We ran DFT-PBEsol on TiSi2 (Cmcm) (C49 structure, axes a < c < b, in shear on (010) along [001], other stresses relaxed) and found that its true shear stress (at 1.4% shear strain) is 1.84 GPa, its true shear stress (at 3.5% shear strain) is 4.55 GPa, its true shear stress (at 7% shear strain) is 8.86 GPa, its true shear stress (at 10.5% shear strain) is 12.6 GPa, its true shear stress (at 14% shear strain) is 15.2 GPa and its true shear stress (at 17.5% shear strain) is 16.7 GPa.
When an O atom (bonded to 3 In and 1 Zn; 2.68 Å from the defect) at an O vacancy with one H 2.5 Å away (charge -1; as H on metal; the missing O was bonded to 3 In and 1 Ga; the metals nearest to the vacant site are Ga at 1.6 Å, In at 2.1 Å, In at 2.2 Å, In at 2.4 Å and In at 3.6 Å) in a-In–Ga–Zn–O with cation ratio In:Ga:Zn = 10:1:1 is calculated with DFT (r2SCAN) (remark: not checked against measurements; a learned potential made the glass; the structure isn't a minimum in HSE06; metals trap two of the electrons, and in HSE06 such forms are almost never as stable as charge +1; without the cell's charged background, about 0.2 eV higher per unit of positive charge; with the core hole its sign may differ), the initial-state O 1s binding-energy shift (relative to its element's mean in the defect-free film) is 0.64 eV and the initial-state O 1s binding-energy shift (relative to the same atom without the defect) is -0.14 eV.